Calculated properties

Task: estimate the rev-vdW-DF2 result for NH adsorbed on Si-terminated NbSi2(10-12) (remark: the surface itself rearranges).
Answer: shortest N–Si bond length between adsorbate and surface 1.79 Å, shortest N–Nb bond length between adsorbate and surface 2.17 Å and d(N–H) in the adsorbate 1.02 Å

Q: What does DFT-PBEsol give for the (210) surface of NiAl (space group Pm-3m) (miscut from (110), not reconstructed, second most favorable edge in PBEsol at the middle of the chemical potential range, most undercoordinated atom Ni with 8 neighbors, 0.5 Al atoms per period short of the bulk-plus-terrace count) (remark: not checked against measurements)?
A: The γ_surf (chemical potentials midway between the pure elements' limits) is 2.5 J/m2.